Calculated properties

Within r2SCAN+rVV10, La4PtO8 [No. 65] (in the La4NiO8 lattice) is found to have an effective mass of electrons of 0.55 m_e. Within HISS, FeCuSi [Cmcm] is found to have an electronic DOS in a window of about ±0.4 eV centered on the Fermi energy of 0.192 states/eV per atom and a highest spin moment of any atom of 2.699 Bohr magnetons. Co3Ni [No. 166] ((0001) in-plane biaxial strain of -3%) was studied in LDA+SOC, where its electronic DOS in a window of about ±0.2 eV centered on the Fermi energy equals 1.147 states/eV per atom, its highest spin moment of any atom equals 1.505 Bohr magnetons and its maximum magnitude of the site-projected orbital moment equals 0.056 Bohr magnetons. Kr (krypton) [No. 225] ((111) in-plane biaxial strain of +2%) was studied in SCAN, where its directionally averaged hole effective mass (harmonic mean) equals 2.920 m_e.